DFT results

ZrGeSi<sub>2</sub>N<sub>4</sub>O<sub>2</sub> (P1) by PBE (remark: doubtful) → m<sub>e</sub>* 1.13 m_e
Ga<sub>2</sub>Mg<sub>4</sub>Ag<sub>2</sub>Se<sub>7</sub>S (Pm) by mBJ → m<sub>e</sub>* 0.25 m_e
CdPbSSe (R3m) by PBE → m<sub>e</sub>* 0.16 m_e
AlGa3As3Sb (Pmm2) by r²SCAN (remark: doubtful) → m<sub>e</sub>* 0.15 m_e